We ran DD-PBE0 on HSE06 geometries on an Al–O defect pair (Al<sub>Y</sub>–O<sub>i</sub>) in cubic yttria in Ia-3 (charge +1, spin 1/2, on the Y site with 6 O at a mean 2.28 Å, about C1 symmetry, nucleus: O with 1 O at 1.44 Å, 1 Al at 1.92 Å and 2 Y at 2.51 to 2.67 Å, part of the defect, 2.52 Å from the atom with the most spin) (remark: this charge is never the stable one) and found that its isotropic ¹⁷O hyperfine coupling a is -24.2 MHz, its axial ¹⁷O hyperfine coupling b (A∥ = a + 2b) is -20.7 MHz, its quadrupole coupling eQVzz/h of ¹⁷O is -17.7 MHz and its net spin on the atom (in its Voronoi cell) is 0.108 electrons.

We ran DFT (r2SCAN) on V_O plus 2 N replacing 2 neighboring O, near the a-ZrO<sub>2</sub>/a-Al<sub>2</sub>O<sub>3</sub> heterointerface (0.1 Å into the amorphous Al2O3 from interface 1) (remark: one site in one model; involves a charge at which two N have bonded as N2 or its anion; a nearby site is lower; a lower state of another sort isn't counted; the defect moves or rebonds away from this site; includes a wider rearrangement of the stack; the same calculation in HSE06 missed its lab check) and found that its transition level above valence band of amorphous ZrO2 (+2/0) is 2.27 eV.

When an orthorhombic (Pca2_1) HfO<sub>2</sub>(001) ferroelectric capacitor with Ti-terminated TiN(111) electrodes at zero bias (8 cation planes thick, rock-salt TiN strained to fit the film, abrupt single-domain model, polarization counted from cubic fluorite, with 1/2 F added for each outermost cation at its top interface, polarized toward the top interface) is calculated with r²SCAN+rVV10 (remark: not checked against measurements; includes any change in the interface's reconstruction), the energy change from the stoichiometric interface (relative to F2 at 0 K, uncorrected) is -5.15 eV per F added.

When dissociation of adsorbed CHCC into CCC* and H* on Al-terminated ZrAl<sub>3</sub>(110) (D0₂₃ structure) is calculated with harmonic transition-state theory on optB88-vdW//rev-vdW-DF2 (remark: the same calculation in rev-vdW-DF2 missed its lab check on barriers), the log10 of the forward rate constant in s⁻¹ (200 °C) is 2.8, the log10 of the forward rate constant in s⁻¹ (300 °C) is 4.6, the log10 of the forward rate constant in s⁻¹ (400 °C) is 5.9 and the log10 of the backward rate constant in s⁻¹ (300 °C, per site at unit coverages) is 1.6.

When cyclo[CCCH<sub>2</sub>CH<sub>2</sub>CCCH<sub>2</sub>CH]* → cyclo[CCCH<sub>2</sub>CH<sub>2</sub>CCCHCH]* + H* on Ir(100) is calculated with RPBE//rev-vdW-DF2, the activation barrier from the adsorbed reactant is 1.17 eV.

We ran DFT (r2SCAN) on a Ca–vacancy defect pair (Ca<sub>Hf</sub>–V<sub>O</sub>) in m-hafnia (on the O site with 3 Hf neighbours at a mean 2.08 Å, net spin 0 μB at charge +2 and 1 μB at charge +1, in a metastable form at charge +1) (remark: one charge is never the lowest (negative U); from an extrapolated curve; such values missed their lab check) and found that its relaxation energy (charge +2, from the geometry of charge +1) is 3.60 eV.

When fluorine adatom on a free-standing trigonal-prismatic (2H) WTe<sub>2</sub> monolayer is calculated with r²SCAN+rVV10 (remark: not checked against measurements), the binding energy of the free neutral atom to the sheet (positive if bound) is 2.21 eV.

When N on O's site next to Ta on Hf's site in HfZrO4 in Pc (polar orthorhombic phase, Hf and Zr in alternate (001) planes, charge -1, spin 1/2, on the O site with 2 Hf and 2 Zr at a mean 2.19 Å, about C1 symmetry, nucleus: Hf with 7 O at 2.03 to 2.29 Å, 3.82 Å from the atom with the most spin) is calculated with hybrid DFT (HSE06) (remark: hardly checked against measurements for such a metal; the isotropic part lacks core polarization), the isotropic ¹⁷⁷Hf hyperfine coupling a is 3.14 MHz and the axial ¹⁷⁷Hf hyperfine coupling b (A∥ = a + 2b) is 0.44 MHz.

We ran DFT (r2SCAN) on Sb replacing Si (Sb<sub>Si</sub>) in niobium disilicide in P6<sub>2</sub>22 and found that its Bader charge of Sb is -0.40 e, its magnetic moment of Sb is 0 μB, its relaxation volume is 9.1 Å³, its shortest Sb-Nb distance is 2.69 Å and its shortest Sb-Si distance is 2.70 Å.

We ran DFT (r2SCAN) on polar orthorhombic (Pca21) Hf0.5Zr0.5O2 with Ce on 12.5% of the cation sites ((001) film at +2% biaxial strain, one quasi-random Hf14Zr14Ce4O64 cell, uniform polarization reversal with oxygen crossing the cation planes, through Pbcm) (remark: the same calculation in r2SCAN+rVV10 missed its lab check; real films switch at far lower fields) and found that its intrinsic coercive field from the path's steepest slope (forward) is 15.2 MV/cm and its intrinsic coercive field from the path's steepest slope (backward) is 15.1 MV/cm.

We ran r²SCAN+rVV10 on the reaction Si-O + NH3 → Si-NH2 + H-O of one molecule with one Si-O bond in densified SiO<sub>2</sub> glass (at one 1.65 Å bond picked for a low transition state, with the attacked Si bonded to 4 O, and the leaving O to 2 Si at an angle of 123° to the bond, in the product) (remark: the glass is a bond-switching model) and found that its distance from the attacked Si to the leaving O is 3.12 Å, its distance from the attacked Si to the molecule's N is 1.71 Å, its distance from the molecule's N to the transferred H is 1.74 Å and its distance from the leaving O to the transferred H is 0.99 Å.

When the etch step (*Ge)SiCl3 + HF(g) + H2O(g) → *GeH + H2O(g) + SiCl3F(g) (HF breaking the last Si-Ge back bond, with H2O as the proton's relay) on Ge(111) with a monolayer of H (one on each outermost Ge atom) (1.25 nm² cell) is calculated with r²SCAN+rVV10 (remark: its k-points omit Γ, so the gap may be too wide), the highest occupied level of the slab (before the step, relative to vacuum) is -4.97 eV, the lowest unoccupied level of the slab (before the step, relative to vacuum) is -3.48 eV, the highest occupied level of the slab (after the step, with any gaseous product gone, relative to vacuum) is -4.69 eV and the lowest unoccupied level of the slab (after the step, with any gaseous product gone, relative to vacuum) is -3.20 eV.

We ran DFT (r2SCAN) on As on In's site at the In core of the 30° Shockley partial in InP in F-43m (Burgers vector 1/6⟨112⟩, line along ⟨110⟩, glide plane (111), core structure: glide set, with its core atoms paired along the line, one defect per 16.7 Å of line) and found that its distance from As to its nearest atom (at the core, charge +2) is 2.35 Å, its Löwdin charge of As (at the core, charge +2) is 0.25 e, its distance of its best site from the core's centre (charge +2) is 0.9 Å and its excess Voronoi volume of its best site in the clean core (charge +2) is 5.0 %.

When an In atom (bonded to 6 O; 2.71 Å from the defect) at interstitial H (charge +1; as a hydroxyl; nearest metals In at 2.5 Å, In at 2.5 Å, In at 2.6 Å, In at 2.7 Å and In at 3.5 Å) in amorphous In-Zn oxide (In:Zn = 1:2) is calculated with DFT (r2SCAN) (remark: not checked against measurements; a learned potential made the glass; includes a lasting rearrangement of the glass; without the cell's charged background, about 0.2 eV higher per unit of positive charge; with the core hole its sign may differ), the initial-state In 1s binding-energy shift (relative to its element's mean in the defect-free film) is 0.33 eV and the initial-state In 1s binding-energy shift (relative to the same atom without the defect) is 0.35 eV.

We ran PBEsol on HSE06 geometries on Fe on Ga's site in β-Ga2O3 in C2/m (charge -1, spin 2, on the Ga site with 6 O at a mean 2.00 Å, about Cs symmetry, nucleus: Fe with 6 O at 2.01 to 2.22 Å, part of the defect and with the most spin) and found that its net spin on the atom (in its Voronoi cell) is 3.698 electrons.

We ran r²SCAN+rVV10 on the reaction H2(g) → H* + H* (dissociative adsorption) at two atoms of one trimer (bare As and bare As) on clean InAs(111)B-(2×2) surface (1.92 nm² cell) (remark: not checked against measurements) and found that its adsorption energy before reaction (negative if bound) is -0.02 eV and its reaction energy (from the separated reactants to the product) is 0.14 eV.